First-principles data

Q: What does revTPSS give for Sn2GeSiN4 [Pmc21, #26]?
A: The electron band mass is 0.27 m0.

Q: What does DFT (PBEsol) give for MgGe3O7 [C2, #5]?
A: The electron band mass is 0.30 m0.

Q: What does GLLB-SC give for matlockite (PbFCl) (biaxially strained by -1.5% in the (001) plane)?
A: The electron band mass is 0.52 m0.

Task: estimate the DFT (PBE) result for the hafnium zirconium titanium oxide HfZr2TiO8 [P2, #3] (at p = 1.5 GPa).
Answer: electron band mass 0.82 m0

Q: What does r²SCAN+rVV10+SOC give for the yttrium scandium aluminum nitride YSc2Al2N5 [Imm2, #44]?
A: The electron band mass is 0.34 m0.

Task: estimate the MS2 result for orthorhombic perovskite yttrium orthoscandate (biaxially strained by +4.5% in the (001) plane) (remark: doubtful).
Answer: electron band mass 1.35 m0

Task: estimate the DFT (PBEsol) result for Ca2MgH4P2O10 [P-1] (+1% biaxial strain in the (001) plane).
Answer: electron band mass 0.47 m0

Task: estimate the GFN1-xTB (tight binding) result for GeSi5N8 [I-4, #82] (biaxially strained by +2% in the (110) plane).
Answer: electron band mass 0.89 m0

Q: What does DFT-LDA give for the scandium indium yttrium nitride ScIn2YN4 [P3m1, #156]?
A: The electron band mass is 0.16 m0.

Q: What does DFT (PBE) give for Ga3PO7 [R3m] (+3% biaxial strain in the (0001) plane, other dimensions held)?
A: The electron band mass is 0.30 m0.

Task: estimate the GFN1-xTB (tight binding) result for willemite-II trisilicon tetranitride (biaxially strained by +3% in the (001) plane).
Answer: electron band mass 0.72 m0
As measured, Si3N4 (amorphous) has an electron mass of 0.5 m_e (film, approximate value).

Q: What does r²SCAN+rVV10 give for YSb2BN4 [Cm] (at 6 GPa)?
A: The electron band mass is 0.58 m0.

Q: What does rev-vdW-DF2 give for the indium aluminum phosphide InAl5P6 [P3m1, #156]?
A: The electron band mass is 0.36 m0.

Q: What does PBE+D3(BJ) give for Ga4In4S3Se5 [P3m1, #156] (+2.25% [1-100]/[0001] shear strain)?
A: The electron band mass is 0.12 m0.

Q: What does DFT (PBE) give for silver aluminium telluride [I-42d, #122]?
A: The electron band mass is 0.10 m0.

Task: estimate the vdW-DF-C09 result for HfSnO4 [P-4m2].
Answer: electron band mass 0.28 m0

Q: What does GLLB-SC give for Hf3N4 [Fd-3m]?
A: The electron band mass is 0.37 m0.

Q: What does LAK give for dizinc stannate [Pbam, #55] (biaxially strained by +1% in the (001) plane)?
A: The electron band mass is 0.22 m0.
Experimentally, unstrained Zn2SnO4 (Fd-3m) has an electron mass of 0.23 m_e.

Task: estimate the mBJ result for the indium aluminum nitride In3AlN4 [Pm, #6] (uniaxial strain ε = +1% along [100]).
Answer: electron band mass 0.17 m0

Task: estimate the DFT (PBEsol) result for Pb5Se2Te3 [C2/m, #12] ((001) biaxial strain, ε_∥ = +1%, ε_⊥ = 0) (remark: doubtful).
Answer: electron band mass 0.13 m0

Task: estimate the DFT (PBE) result for monoclinic zirconium oxide (biaxially strained by +2.25% in the (001) plane).
Answer: electron band mass 1.76 m0

Q: What does vdW-DF-C09 give for lead zirconate titanate 50/50 [Amm2, #38]?
A: The electron band mass is 0.30 m0.

Q: What does mBJ give for GeSiO4 [P21, #4]?
A: The electron band mass is 0.73 m0.

Q: What does TPSS give for YGa2B3N6 [P3m1, #156]?
A: The electron band mass is 1.79 m0.